Simulation summary

Mn3S2Se (space group Immm), (010) surface, 9.8 Å film / revPBE / DOS near EF (about ±0.2 eV) 0.641 states/eV per atom / degree of spin polarisation around EF -18.42 % / maximum local spin moment 3.850 Bohr magnetons
(0001) hexagonal TaSi surface (space group P63/mmc), 9.8 Å thick film / DFT (PBEsol) (remark: doubtful) / DOS near EF (about ±0.2 eV) 0.429 states/eV per atom
(11-20) trigonal Mn2CaP2 surface (space group P-3m1), 3.7 Å thick film / DFT (r2SCAN) / DOS near EF (about ±0.2 eV) 0.539 states/eV per atom / degree of spin polarisation around EF -46.90 % / maximum local spin moment 3.208 Bohr magnetons
(110) B2 CuPd surface, 10.5 Å thick film / DFT (r2SCAN) (remark: doubtful) / DOS near EF (about ±0.2 eV) 0.622 states/eV per atom
(110) tetragonal NiPdMn2 surface (space group P4/mmm), 4.1 Å thick film / vdW-DF-C09 / DOS near EF (about ±0.2 eV) 0.584 states/eV per atom / degree of spin polarisation around EF -23.17 % / maximum local spin moment 3.893 Bohr magnetons
(11-20) rhombohedral Hf2CH surface (space group R-3m), 9.8 Å thick film / DFT (PBEsol) / DOS near EF (about ±0.2 eV) 0.517 states/eV per atom
HgNi2Si, thin (110)-oriented layer, with a thickness of about 8 Å, orientation given in the ordered crystal's own axes / DFT (PBE) (remark: doubtful) / DOS near EF (about ±0.2 eV) 0.430 states/eV per atom
monoclinic ZrHfSe3Te (space group Pm), nanosheet, thickness 1 layer / PBE+D3(BJ) (remark: doubtful) / DOS near EF (about ±0.2 eV) 0.131 states/eV per atom
(111) fcc Rh surface, 15.3 Å thick film / DFT (PBE) (remark: doubtful: the k-mesh, or the interpolation on it, may be too coarse) / DOS near EF (about ±0.2 eV) 1.496 states/eV per atom
monoclinic SnTi2ZrTe8 (space group P2/m), nanosheet, thickness 1 layer / DFT (r2SCAN) / DOS near EF (about ±0.2 eV) 0.357 states/eV per atom
(100) orthorhombic NiTiSi2 surface (space group Pmn21), 7.6 Å thick film / DFT (r2SCAN) / DOS near EF (about ±0.2 eV) 0.414 states/eV per atom
hcp Sc (space group P63/mmc), (0001) surface, 7.6 Å film / DFT (PBEsol) / DOS near EF (about ±0.2 eV) 2.595 states/eV per atom